Crystal & System & Theory & Remark & Result \\
\hline
N_O defect near the interface between amorphous HfO$_2$ and the amorphous In$_3$GaZn$_2$O$_8$ beneath it & 6.4 Å deep in the a-In$_3$GaZn$_2$O$_8$ layer measured from interface 1, bonded to 1 Ga, 2 In and 1 Zn & HSE & one site in one model; its depth differs with its charge; this method missed its lab check & isotropic N-14 hyperfine coupling constant of the atom with the largest spin density, charge state +4 44.5 MHz \\
vacancy on the Ga site near the interface of Si$_3$N$_4$ on both polar surfaces of Al$_{0.25}$Ga$_{0.75}$N & at 3.2 Å into Al$_{0.25}$Ga$_{0.75}$N off interface 1, the Al$_{0.25}$Ga$_{0.75}$N (0001) metal-polar face bordering Si$_3$N$_4$, with bonds to 4 N & HSE & one site in one model; the defect moves or rebonds away from this site; this method missed its lab check & isotropic N-14 hyperfine coupling constant of the atom with the largest spin density, charge state +4 31.4 MHz \\
O vacancy with 2 N in place of 2 O beside it near the interface of amorphous SiO2 on β-Ga2O3(-201) & site 1.0 Å deep in the β-Ga$_2$O$_3$ layer from interface 1 & HSE & one site in one model; this method missed its lab check & isotropic N-14 hyperfine coupling constant of the atom with the largest spin density, charge state +3 31.4 MHz \\
polar-face SiO$_2$/4H-SiC structure with one O atom near the interface replaced by N & 0.9 Å into the a-SiO$_2$ from interface 1, (0001) Si face of 4H-SiC in contact with SiO$_2$, bonded to 2 Si & HSE & one site in one model; its rebonding leaves an atom further out short of a bond; this method missed its lab check & isotropic N-14 hyperfine coupling constant of the atom with the largest spin density, charge state +2 22.5 MHz \\
a Si dangling bond (backed by three N) with added Br near the interface of SiO2 on Si3N4 & 6.8 Å into the amorphous Si3N4 from interface 1 & HSE & one site in one model; this method missed its lab check & isotropic N-14 hyperfine coupling constant of the atom with the largest spin density, charge state +1 46.7 MHz \\
V_Ga near the interface of pseudomorphic Al$_{0.5}$Ga$_{0.5}$N on GaN(0001) & in GaN, 6.2 Å from interface 1 (GaN (0001), Ga face, against Al$_{0.5}$Ga$_{0.5}$N), 4 N neighbours & HSE & one site in one model; the defect moves or rebonds away from this site; this method missed its lab check & isotropic N-14 hyperfine coupling constant of the atom with the largest spin density, charge state +4 62.2 MHz \\